DFT results

With PW91, we obtain for VCoSi (No. 62) (+3% equibiaxial strain in (001)) (remark: doubtful: the average over energy may be far from the value at the Fermi level itself, and can even change the other way) a mean density of states in a window of roughly ±0.4 eV centred on EF of 0.805 states/eV per atom.